DFT results

Task: estimate the DFT (r2SCAN) result for PbTa2O6 [Pnma] (temperature: 300).
Answer: lattice thermal conductivity along [001] at 300 K obtained by solving the BTE with r2SCAN force constants 1.69 W m⁻¹ K⁻¹

Task: estimate the DFT (r2SCAN) result for β-Ga2O3 [C2/m] (temperature: 300).
Answer: lattice thermal conductivity along [001] at 300 K obtained by solving the BTE with r2SCAN force constants 16.91 W m⁻¹ K⁻¹ and r2SCAN-calculated κph/CLTE at T = 300 K 3.43 MW/m
In the lab, it shows a thermal conductivity of 21 W/(m K) (β).